First-principles data

With r2SCAN+rVV10, we obtain for ordered Mg0.4Hg0.2Zn0.4Se (001) [I-4m2, #119] (outermost layer a half layer of Hg, subsurface Se) a direction-averaged surface stress (tensile positive) of 0.2 N/m. Calculations on the (103) surface of LaPd5Si2 [Immm] (ending in Si over 2 Pd) with r2SCAN yield a direction-averaged surface stress (tensile positive) of 1.9 N/m. With r2SCAN, we obtain for RuTmB2 (100) [Pnma, #62] (outermost layer Tm, subsurface 2 B) a direction-averaged surface stress (tensile positive) of 3.2 N/m. With r2SCAN, we obtain for ScNiSr2PO3 (001) [P4/nmm, #129] (outermost layer O, subsurface Sr) a direction-averaged surface stress (tensile positive) of 1.6 N/m. With r2SCAN, we obtain for the (10-10) surface of LiMg(NH3)2(BH4)3 [P63/m] (ending in 2 H over H) a direction-averaged surface stress (tensile positive) of 0.2 N/m. With r2SCAN+rVV10, we obtain for BiAg3Te4 (001) [C2/m, #12] (outermost layer a half layer of AgBi, subsurface Te) a direction-averaged surface stress (tensile positive) of -0.5 N/m. With r2SCAN, we obtain for the (100) surface of LaAgAs2 [Pbcm] (ending in LaAs over Ag) a direction-averaged surface stress (tensile positive) of 0.3 N/m. Calculations on the (100) surface of Ca2MgSb2 [Cmc21] (ending in Ca2MgSb2 over Ca2MgSb2) with r2SCAN+rVV10 yield a direction-averaged surface stress (tensile positive) of 0.0 N/m. Calculations on the (001) surface of Rb2KScF6 [I4/m] (ending in half a plane of Rb over F) with r2SCAN yield a direction-averaged surface stress (tensile positive) of -0.7 N/m. With r2SCAN, we obtain for CsCl-type ZnSm (111) (outermost layer a half layer of Zn, subsurface Sm) a direction-averaged surface stress (tensile positive) of 1.2 N/m. Calculations on AlTlI4 (010) [P2_1/c, #14] (outermost layer I (out of AlI2), subsurface I, AlI (out of AlI2) and I) with r2SCAN+rVV10 yield a direction-averaged surface stress (tensile positive) of 0.0 N/m. With r2SCAN, we obtain for the (001) surface of La3Cu [Cmcm] (ending in La over LaCu) a direction-averaged surface stress (tensile positive) of -0.3 N/m.